HSE06 on r²SCAN geometries gives an O atom (bonded to 1 In, 1 Ga and 2 Zn at 1.87 to 2.47 Å) in amorphous In-Ga-Zn oxide (In:Ga:Zn = 2:2:1) (defect-free, quenched sample 4) (remark: such values missed their lab check; a learned potential made the glass) an oxygen-17 quadrupolar coupling C_Q of 3.97 MHz.

PBE0-D3(BJ)//ωB97X-D3(BJ) predicts that the Ir(NH2)⁻ + Cl dissociation channel of electron attachment to an isolated IrCl(NH2) molecule (remark: not checked against measurements; a ground state's spin is unsure) has a thermochemical threshold at 0 K of 3.00 eV.

RPBE//r²SCAN+rVV10 predicts that the reaction 1/2 S2(g) → S(surface) on initially bare NiAl(110), after adsorbing 13.0 S per nm² (0.92 nm² cell) (remark: r2SCAN+rVV10 missed its lab check; a rebuilt layer, which a real surface needn't reach) has an average reaction energy from zero to this coverage of -1.42 eV and a mean reaction energy between 8.7 nm⁻² and this coverage of -1.04 eV.

optB88-vdW//r²SCAN+rVV10 predicts that the reaction [C7H5O2]* + MoO2Cl2 → Cl* + [C7H5O2]MoO2Cl at a full inhibitor layer of benzoic acid (bound by PhCOOH + NH2* → C7H5O2* + NH3; 4.3 per nm²), less one molecule per cell, on a-Si<sub>3</sub>N<sub>4</sub> surface bearing 4.3 NH<sub>2</sub> groups and 4.3 NH groups per nm² (1.16 nm² cell) (remark: not checked against measurements; its edge-sharing tetrahedra may be unusually reactive; one patch of a glass that a learned potential made; the slab has a lower form) has an overall energy change of reaction from isolated reactants to isolated products of 0.70 eV.

optB88-vdW//rev-vdW-DF2 predicts that the surface reaction CCC_ads → C2_ads + C<sub>ads</sub> over Mo(111) (remark: not checked against measurements) has a reaction energy at infinite separation of the adsorbed species of -1.02 eV.

r2SCAN gives Pb at the fcc Al Σ7 (321)[-111] symmetric tilt GB (substituting on the most compressed Al site, one solute atom per 1.19 nm²) (remark: this method missed its lab check) an energy change on moving the solute from a substitutional site in bulk Al to the segregation site of -0.24 eV.

transition-state theory on rev-vdW-DF2//r²SCAN+rVV10 predicts that the reaction Ru(tmm)(CO)3 → Ru(tmm)(CO)2* + CO (Ru(tmm)(CO)3 = tricarbonyl(trimethylenemethane)ruthenium) at a full inhibitor layer of acetic acid (bound by AcOH + OH* → C2H3O2* + H2O; 0.7 per nm²) on methylated amorphous SiO<sub>2</sub> as a model for SiOCH, with 2.8 Si–CH<sub>3</sub> nm⁻² and 1.4 OH nm⁻² (1.45 nm² cell, gas at 10 Pa) (remark: not checked against measurements; an unconfirmed saddle; one patch of a glass that a learned potential made; the slab may have a lower form; with estimated vibrations) has an Arrhenius activation energy at 250 °C, relative to the adsorbed state of 1.72 eV, a log k (base 10, k in s⁻¹) for the surface reaction from the adsorbed state at 250 °C of -3.5, a common logarithm of the rate coefficient for the reverse process (per second) at 250 °C of 10.2 and a log10 γ (γ = reaction probability per collision) at 250 °C of -17.7.

HSE06 ΔSCF on r²SCAN+rVV10 geometries predicts that a Si atom (in ClH2Si; bonded to 2 H and Cl, and to O of the surface) of the adsorbed product of the step O-H* + SiH2Cl2 → O-SiH2Cl* + HCl on hydroxylated α-Al<sub>2</sub>O<sub>3</sub> (0001) facet with bridge-bonded OH at a surface concentration of 15.3/nm² (coverage 0.73 per nm²) (remark: not checked against measurements; the product may have lower forms) has a Si 2p3/2 binding energy shift with respect to Si bound to 2 H and 2 Cl atoms in gaseous SiH<sub>2</sub>Cl<sub>2</sub> of -2.46 eV.